Calculations on CoPd6 (space group C2/m) (constrained to the Pd6Pt lattice) with HSE06 yield a magnetization M of 0.63 μB/atom.
Calculations on SnCu2Tl2Se4 (space group C2/m) with r2SCAN yield a density ρ of 7.395 g/cc, a mean NN distance of 2.691 Å, a lattice parameter along the a axis of 15.01 Å, a lattice parameter b of 3.995 Å, a lattice constant c of 7.813 Å and a conventional unit-cell parameter β of 111.5 deg.
With HLE17, we obtain for Hg3PbSeTe3 (space group Pmm2) (remark: doubtful) a mh* (harmonic average over directions) of 2.473 mₑ.
With SevenNet-0 (machine-learned potential), we obtain for FeTiSb (space group P63mc) (remark: doubtful: it relaxed to a cell whose proportions differ from the given one's by over 8%) a min. optical phonon freq. at Γ (imag. as negative) of 74.66 cm-1.
With r2SCAN, we obtain for ordered Ta1.5Nb1.5Pt (space group Pmm2) a bulk modulus B of 228 GPa.
Calculations on ordered LaP0.5As0.5 (space group P4/mmm) with PBEsol yield a mean atomic volume of 27.6 A^3/atom.
Calculations on Ta3Ru (space group P4/mmm) (+0.75% biaxial strain in the (001) plane) with MACE-MPA-0 (machine-learned potential) yield a mean atomic volume of 17.2 A^3/atom.
Calculations on ZnHgMgSe3 (space group Imm2) with HSE06 yield a calculated minimum direct band gap of 1.598 eV.